[r2SCAN+rVV10] rocksalt CaO with 8 Ca replaced by Zn in a supercell of 16 formula units, P1, one SQS, σij = 0, pseudocubic frame with a ≤ b ≤ c (remark: not checked against measurements; includes local shifts around the defects): average polar displacement of Ca along a = 0.002 Å, average polar displacement of Ca along b = 0.003 Å, average c-axis polar displacement of calcium atoms = 0.006 Å, P_ionic from formal oxidation states = 4.3 μC/cm2